Computed values

bixbyite indium oxide (space group Ia-3, cubic), Ru replacing In, charge +1, spin 1, on the In site with 6 O at a mean 2.18 Å, about Ci symmetry, nucleus: In with 6 O at 2.11 to 2.22 Å, 3.83 Å from the atom with the most spin, mean of 2 alike / HSE06 (remark: the isotropic part lacks core polarization) / smallest-magnitude principal value of the ¹¹⁵In hyperfine tensor 13.0 MHz / ¹¹⁵In A-tensor principal component (middle in magnitude) 13.2 MHz / principal ¹¹⁵In hyperfine coupling constant of largest magnitude 16.8 MHz
InGaZnO4 (space group P2/m), Ir on Ga's site, Ga and Zn ordered in rows, charge 0, spin 1, about Cs symmetry, nucleus: In with 6 O at 2.16 to 2.25 Å, 3.72 Å from the atom with the most spin / HSE06 (remark: the isotropic part lacks core polarization) / smallest-magnitude principal value of the ¹¹⁵In hyperfine tensor 2.53 MHz / ¹¹⁵In A-tensor principal component (middle in magnitude) 2.59 MHz / principal ¹¹⁵In hyperfine coupling constant of largest magnitude 3.86 MHz